DFT results

| Formula | Symmetry | Method | Result |
|---|---|---|---|
| orthorhombic TaMoSi | Pnma, #62 | SevenNet-l3i5 (machine-learned potential) | modulus of rigidity (Hill average) 71.31 GPa; modulus of elasticity (Hill average) 192.1 GPa; Poisson's ratio from the Hill-averaged bulk and shear moduli 0.347; polycrystalline P-wave velocity 5.314 km s⁻¹; S-wave velocity of the polycrystalline material 2.571 km s⁻¹; elastic-constant Debye temperature T_D 343.9 K |
| orthorhombic In₂BiSe₂S₂ | Imma, #74 | SevenNet-0 (machine-learned potential) | modulus of rigidity (Hill average) 8.88 GPa; modulus of elasticity (Hill average) 25.08 GPa; maximum zone-centre vibrational frequency of the computational cell 209.3 1/cm; Poisson's ratio from the Hill-averaged bulk and shear moduli 0.412; polycrystalline P-wave velocity 3.284 km s⁻¹; S-wave velocity of the polycrystalline material 1.268 km s⁻¹ |